First-principles data

According to HSE06-D3(BJ)//r2SCAN+rVV10, the reaction CF3COOH → O2CCF3* + H* on amorphous Al2O3 with 7.2 OH per nm² (1.11 nm² cell) (remark: not checked against measurements; one patch of a glass that a learned potential made; other bonds change too; the product is barely a minimum; the slab has a lower form) has a reaction energy (from the separated reactants to the adsorbed products) of -1.24 eV.
At the RPBE//rev-vdW-DF2 level, the step c-[CH(SiH3)CHCHCHCH](ad) → c-[CH(SiH2)CHCHCHCH](ad) + H(ad) on the Si-terminated (011) facet of MnP-structured RhSi (b < a < c) (remark: not checked against measurements; a pose with a barely broken bond is lower) shows a reaction energy (each species adsorbed separately) of -1.10 eV.